Computed values

C11H11NOS2 [P-1]; r2SCAN+rVV10; number of electrons in occupied 2p states per C atom 2.7; DOS-weighted average of E − E<sub>VBM</sub> over occupied C 2p states -5.75 eV; number of electrons in occupied 1s states per H atom 0.6; DOS-weighted average of E − E<sub>VBM</sub> over occupied H 1s states -6.42 eV; number of electrons in occupied 2p states per O atom 4.1; DOS-weighted average of E − E<sub>VBM</sub> over occupied O 2p states -5.46 eV
ZrPd2Cu [Pmmn]; DFT-r2SCAN; number of electrons in occupied 4d states per Zr atom 3.0; centre of gravity of the occupied Zr 4d states with respect to the Fermi energy -2.80 eV; number of electrons in occupied 4d states per Pd atom 9.3; centre of gravity of the occupied Pd 4d states with respect to the Fermi energy -3.48 eV; number of electrons in occupied 3d states per Cu atom 9.7; centre of gravity of the occupied Cu 3d states with respect to the Fermi energy -2.97 eV
tetragonal RuPt<sub>2</sub> [I4/mmm, #139]; DFT-r2SCAN; number of electrons in occupied 4d states per Ru atom 7.2; centre of gravity of the occupied Ru 4d states with respect to the Fermi energy -3.17 eV; number of electrons in occupied 5d states per Pt atom 8.9; centre of gravity of the occupied Pt 5d states with respect to the Fermi energy -3.97 eV
rhombohedral Na<sub>4</sub>Tl<sub>3</sub>CoO<sub>8</sub> [R-3m, #166]; DFT-r2SCAN; number of electrons in occupied 6s states per Tl atom 0.8; DOS-weighted average of E − E<sub>VBM</sub> over occupied Tl 6s states -5.70 eV; number of electrons in occupied 6p states per Tl atom 0.8; DOS-weighted average of E − E<sub>VBM</sub> over occupied Tl 6p states -3.39 eV; number of electrons in occupied 3d states per Co atom 7.2; DOS-weighted average of E − E<sub>VBM</sub> over occupied Co 3d states -1.14 eV